Calculated properties

At the a dielectric-dependent hybrid+SOC level, the interface of SrTiO3 with LaAl0.75Sc0.25O3 grown on LaAl0.75Sc0.25O3(001) (remark: this method failed a lab check: barrier for electrons) shows a conduction band lineup (LaAl0.75Sc0.25O3 measured from SrTiO3) of 2.164 eV.